DFT results

Task: estimate the r²SCAN+rVV10 with HSE06 band edges result for a substitutional boron impurity at the molybdenum site in 2H-MoS$_{2}$ (in the growth that favours it most, with chemical potentials relative to the elements of -0.75 eV for B and -2.38 eV for Mo) (remark: an unsure finite-size correction; not checked against measurements).
Answer: E$_{form}$ at the VBM (q = -3) 6.89 eV

Q: What does DFT (LDA) give for Ca-Nb co-doped h-BN-like GaN (4.17% Ca, 2.08% Nb of cation sites), constrained to be planar (stress-free, one quasi-random Ga45Ca2NbN48 cell) (remark: not checked against measurements)?
A: The ΔE relative to wurtzite is 415.2 meV per formula unit.

Q: What does ωB97X-D3(BJ) give for gaseous SiEtCl2⁻ (singlet, anion of: dichloro(ethyl)silicon)?
A: The ZPE is 1.855 eV.

Task: estimate the harmonic transition-state theory on optB88-vdW//rev-vdW-DF2 result for the bond scission of adsorbed MoOBr that gives MoO* and Br* on molybdenum (321) (remark: the same calculation in rev-vdW-DF2 missed its lab check on barriers).
Answer: log₁₀ of the forward rate constant k$_{f}$ (s⁻¹) at 200 °C 12.0, log₁₀ of the forward rate constant k$_{f}$ (s⁻¹) at 300 °C 12.1, log₁₀ of the forward rate constant k$_{f}$ (s⁻¹) at 400 °C 12.1 and log10 k$_{b}$ (s⁻¹ per site, unit coverages) at 300 °C 8.9

Q: What does HSE06 on r²SCAN+rVV10 geometries give for KNbO$_{3}$ perovskite ((001) film at -2% biaxial strain, space group P4mm) (remark: not checked against measurements)?
A: The calculated bandgap is 2.99 eV.

Q: What does ωB97X-D3(BJ) give for gaseous EtCp⁻ (singlet, anion of: ethylcyclopentadienyl radical)?
A: The ZPE is 3.705 eV.

Task: estimate the DFT-r2SCAN result for Cl on C's site next to interstitial O in 4H-SiC [P63mc] (4H polytype, charge +1, on the C site with 4 Si at 1.89 Å, atom: Si with 3 C at 1.84 Å and 1 Cl at 2.10 Å, 2.1 Å from the defect).
Answer: ground-state Bader charge of Si 2.75 e and Δq$_{Bader}$(Si) relative to the pristine bulk 0.01 e

Q: What does HSE06 on r²SCAN geometries give for a Zn atom (bonded to 4 O; 3.13 Å from the defect) at interstitial H (charge -1; as H on metal; nearest metals In at 1.9 Å, In at 2.0 Å, Zn at 3.1 Å, Zn at 3.2 Å and In at 3.3 Å) in amorphous indium gallium zinc oxide with an atomic ratio of In:Ga:Zn = 2:1:2 (remark: such values missed their lab check; a learned potential made the glass; the structure isn't a minimum in HSE06; usually not the lowest form at this charge)?
A: The C_Q(⁶⁷Zn) is -21.5 MHz.

Task: estimate the DD-PBE0 result for substitutional F at the O site in amorphous Ga$_{2}$O$_{3}$ (at an O site originally bonded to Ga at 1.79 Å, Ga at 1.86 Å, Ga at 1.98 Å, Fermi level at the conduction band minimum, against ½F2 and ½O2) (remark: a learned potential made the glass; not checked against measurements; one site in one model).
Answer: ΔE$_{f}$ (charge +1) 0.86 eV

Q: What does ωB97X-D3(BJ) give for gaseous NbBr5 (name: niobium pentabromide)?
A: The Hirshfeld charge on Nb is 0.61 e, the lowest Br Hirshfeld atomic charge is -0.16 e and the highest net charge on an individual bromine atom from Hirshfeld population analysis is -0.10 e.

Task: estimate the binary-encounter-Bethe (BEB) theory on Hartree-Fock orbitals with an ωB97M-V threshold result for gaseous RuF(CO)3 (name: tricarbonylfluororuthenium) (remark: not checked against measurements; Hartree-Fock's electronic state may differ from DFT's).
Answer: electron-impact ionization rate constant (Maxwellian EEDF, T$_{e}$ = 2 eV) 1.6e-16 m³/s, electron-impact ionization rate constant (Maxwellian EEDF, T$_{e}$ = 3 eV) 1.4e-15 m³/s, electron-impact ionization rate constant (Maxwellian EEDF, T$_{e}$ = 5 eV) 1.1e-14 m³/s and electron-impact ionization rate constant (Maxwellian EEDF, T$_{e}$ = 10 eV) 6.7e-14 m³/s

Task: estimate the HSE06 on r²SCAN geometries result for the recoil ejection of H from the surface of Si(111), with one H on each top Si atom, then modified (added HF: 2.6 per nm²) (kick along the outward normal to the H atom, which has 1 H-Si bond to the surface and lies 1.44 Å below the highest atom, 1.15 nm² cell at 0 K) (remark: the same calculation in r2SCAN missed its lab check on differences between elements' cohesive energies).
Answer: unrelaxed removal energy of neutral H (all atoms fixed) 3.62 eV

Q: What does RPBE//r²SCAN+rVV10 give for a rearranged F-bearing amorphous Al$_{2}$O$_{3}$ surface in which 1.8 O atoms per nm² have each been replaced by 2 F (1.11 nm² cell) (remark: a rebuilt layer, which a real surface needn't reach; one patch of a glass that a learned potential made)?
A: The shift of the vacuum level from the unmodified surface, relative to the potential deep in the slab is 0.38 eV.

Task: estimate the DFT-r2SCAN result for Rh on Ti's site in TiSi2 [Fddd] (remark: not checked against measurements).
Answer: heat of solution of rhodium (references: bulk Rh and bulk Ti) 0.64 eV

Q: What does PBE0-D3(BJ)//ωB97X-D3(BJ) give for the gas-phase dissociative ionization e⁻ + BaCl → Ba + Cl⁺ + 2 e⁻ (remark: not checked against measurements)?
A: The thermochemical threshold at 0 K is 17.74 eV.

Q: What does RPBE//rev-vdW-DF2 give for the reaction CH$_{3}$N(C)CH$_{2}$C* + O* → CH$_{3}$N(C)CHC* + OH* on the Ni(111) surface (remark: not checked against measurements)?
A: The reaction energy E$_{rxn}$, non-interacting separate adsorbates is 0.25 eV.

Q: What does B2GP-PLYP-D3(BJ)//ωB97X-D3(BJ) give for the gas-phase ion-pair formation e⁻ + NbF2Cl → NbF2⁺ + Cl⁻ + e⁻ (remark: not checked against measurements)?
A: The thermochemical threshold at 0 K is 8.95 eV.

Task: estimate the rev-vdW-DF2 result for CH2N adsorbed on Si-terminated ZrSi2(021) (axes c < a < b).
Answer: Bader charge on the adsorbate (net) -1.28 e, ΔΦ (after minus before adsorption) at one adsorbate per 0.92 nm² -0.39 eV and highest-frequency harmonic mode of the adsorbate 3067 cm⁻¹

Q: What does DFT-HSE06 give for an interstitial arsenic atom in cubic SrTiO$_{3}$ (remark: a lower state may be missing; an unsure finite-size correction; the host's gap is unsure; this method missed its lab check)?
A: The trap level E$_{t}$ − E$_{v}$ (+5/+3) is 1.72 eV and the trap depth E$_{c}$ − E$_{t}$ (+5/+3) is 1.61 eV.

Task: estimate the ωB97M-V//ωB97X-D3(BJ) result for gaseous Si(CF3)Cl (name: chloro(trifluoromethyl)silicon) (remark: not checked against measurements).
Answer: VIE 10.00 eV, adiabatic ionization energy (AIE) 9.52 eV, vertical first electron affinity 1.40 eV and vertical photodetachment energy of the anion 1.84 eV

Q: What does DFT-r2SCAN give for the C–C complex, with each C sitting off-centre in its own Ni vacancy, in NiAl [Pm-3m, No. 221] (CsCl type structure, 108-site supercell, 1.39 Å apart, on lattice sites 2.86 Å apart, sharing 2 host neighbours, one C beside 1 Ni and 4 Al, one C beside 4 Al)?
A: The change in relaxation volume upon pair formation is -1.8 Å³, the largest displacement among the host lattice atoms is 0.16 Å, the Bader charge on C (lower of 2 distinct values) is -1.68 e, the Bader charge on C (higher of 2 distinct values) is -1.62 e, the nearest C–Al separation is 2.04 Å and the off-center displacement of C (lower of 2 different values) is 0.94 Å.

Task: estimate the RPBE//r²SCAN+rVV10 result for a full inhibitor layer of butylsilane (bound by SiH3(nBu) → SiC4H11* + ½ H2) on bare (100) face of TiN (1.78 nm² cell, 5.6 molecules per nm²) (remark: r2SCAN+rVV10 missed its lab check on layers' densities and losses; its electronic state is in doubt; the full layer is unfavourable at 200 °C and 100 Pa).
Answer: average energy change of the reaction per molecule 0.99 eV and ΔE$_{r}$ of re-attaching the weakest-held molecule 2.08 eV

Task: estimate the ωB97X-D3(BJ) result for the reactant complex of the gas-phase protolysis ScCp3 + HCOOH → Sc(HCOO)Cp2 + CpH (singlet).
Answer: ΔS(298 K, 1 bar) relative to separated reactants -155.9 J/(mol K) and sum of Hirshfeld atomic charges Σq over the fragment from reactant 1 -0.14 e

Task: estimate the DFT-r2SCAN result for an O atom (bonded to 1 In, 2 Ga and 1 Zn; 3.48 Å from the defect) at an O vacancy holding two H (charge 0; as two H on metals; the missing O was bonded to 2 In and 1 Zn; nearest metals In at 2.0 Å, Zn at 2.1 Å, In at 2.1 Å, Zn at 3.6 Å and Zn at 3.6 Å) in low-density a-InGaZnO$_{4}$ (ρ = 5.53 g/cm³) (remark: such values missed their lab check; a learned potential made the glass).
Answer: NQCC C_Q for ¹⁷O -1.40 MHz and quadrupole asymmetry parameter η 0.86

Task: estimate the RPBE on r²SCAN geometries result for interstitial W in amorphous Ta$_{40}$W$_{35}$Si$_{25}$ (relaxed from the largest voids, mean over sites) (remark: not checked against measurements; a learned potential made the glass; the glass settled further at some sites).
Answer: E$_{sol}$ vs. bulk W 1.38 eV

Q: What does ωB97M(2)//PBE0-D3(BJ) give for the gas-phase reaction cod → cyclo[CH2CHCHCH2CHCHCHCH] + H2 (cod: 1,5-cyclooctadiene) (remark: not checked against measurements)?
A: The ΔH_298K of reaction is 110.2 kJ/mol.

Q: What does r²SCAN+rVV10 give for Hf-doped rocksalt GaN with Hf on 6.25% of cation sites and charge-compensating cation vacancies on 2.08% (stress-free, one quasi-random Ga44Hf3N48 cell)?
A: The mean q$_{B}$(Ga) is 1.75 e, the mean q$_{B}$(Hf) is 2.45 e and the mean q$_{B}$(N) is -1.76 e.

Task: estimate the harmonic transition-state theory on rev-vdW-DF2 result for the surface reaction CoI$_{2}$_ads → CoI_ads + I_ads on CoAl(110), Al/Co termination (remark: this method missed its lab check on barriers).
Answer: log₁₀ of the forward rate constant k$_{f}$ (s⁻¹) at 200 °C 8.2, log₁₀ of the forward rate constant k$_{f}$ (s⁻¹) at 300 °C 9.0 and log₁₀ of the forward rate constant k$_{f}$ (s⁻¹) at 400 °C 9.5

Task: estimate the scalar-relativistic r²SCAN result for an isolated pair of neutral Xe and Ir atoms (lowest electronic state found, the interaction energy over the bare nuclei's repulsion) (remark: not checked against measurements).
Answer: screening function φ(0.4 Å) 0.0588, screening function φ(0.45 Å) 0.0461, screening function φ(0.5 Å) 0.0369, screening function φ(0.6 Å) 0.0247, screening function φ(0.7 Å) 0.0167 and screening function φ(0.8 Å) 0.0114

Q: What does B3LYP-D4/C-PCM give for the first transition state in the aqueous cleavage of the Si-C bond of SiF3-CH3 (a cluster model of a low-k organosilicate) by acid hydrolysis with H3O⁺ (4 further explicit waters, etchant at 1 mol/L, associative path; at this point: Si-O forms and H transfer)?
A: The length of the Si–C bond to the leaving group is 1.851 Å, the magnitude of the imaginary wavenumber is 460 cm⁻¹, the r(Si–O, forming) is 1.933 Å and the entering group–reaction centre–leaving group angle is 91 degrees.

Q: What does HSE06-D3(BJ)//r²SCAN+rVV10 give for the reaction O-H* + MoO2Br2 → O-MoO2Br* + HBr on amorphous Ta2O5 with 4.7 OH per nm² (1.27 nm² cell) (remark: not checked against measurements; one patch of a glass that a learned potential made; the product isn't quite the equation's; the slab has a lower form)?
A: The ΔE$_{r}$ for forming the adsorbed products from the non-interacting reactants is -1.36 eV and the reaction energy from the separated reactants to the separated products is -1.20 eV.

Task: estimate the r²SCAN+rVV10 result for the reaction Hf-O + H2O → Hf-OH + H-O of one molecule with one Hf-O bond in amorphous HfSiO4 (at one 2.01 Å bond picked for a low transition state, with the attacked Hf bonded to 6 O, and the leaving O to 1 Si and 1 Hf at an angle of 103° to the bond) (remark: a learned potential made the glass; other bonds change too; the attacked bond doesn't fully break).
Answer: change in zero-point energy from the isolated gas molecule and empty glass to the transition state 0.02 eV and zero-point contribution to the energy of reaction (referenced to the isolated molecule and pristine glass) 0.10 eV